1. amorphous oxide with a metal composition of In:Ga:Zn = 10:1:1, O atom (bonded to 3 In and 1 Ga; 2.94 Å from the defect) at an O vacancy holding two H (charge 0; as two H on metals; the missing O was bonded to 3 In and 1 Ga; nearest metals Ga at 1.8 Å, In at 2.3 Å, In at 2.4 Å, In at 2.5 Å and In at 3.6 Å): HSE06 on r2SCAN geometries (remark: such values missed their lab check; a learned potential made the glass; includes a lasting rearrangement of the glass) quadrupole coupling C_Q of ¹⁷O -2.66 MHz
2. amorphous GaZnO_x (Ga/Zn = 2/1), O atom (bonded to 3 Ga; 2.37 Å from the defect) at an O vacancy with one H 2.3 Å away (charge -1; as H on metal; the missing O was bonded to 2 Ga and 1 Zn; the metals nearest to the vacant site are Zn at 1.2 Å, Ga at 1.7 Å, Ga at 2.5 Å, Ga at 3.0 Å and Ga at 3.1 Å): LAK on r2SCAN geometries (remark: such values missed their lab check; a learned potential made the glass; metals trap two of the electrons) quadrupole coupling C_Q of ¹⁷O 5.72 MHz